Simulation summary

| Crystal | Symmetry | Functional | Remark | Mean electronic relative permittivity | Long-wavelength refractive index (mean over directions) |
|---|---|---|---|---|---|
| Mg2Cd3Se5 | R3m | DFT-PBEsol | doubtful | 6.392 | 2.528 |
| Cs2SnBrI3 | Immm | r2SCAN+D3(BJ)-ATM | doubtful | 5.012 | 2.239 |
| Mg4Cd2TeSe5 | P1 | DFT-PBEsol | - | 5.700 | 2.388 |
| Ga2TaAsO8 | Cmmm | N12 | doubtful | 4.843 | 2.201 |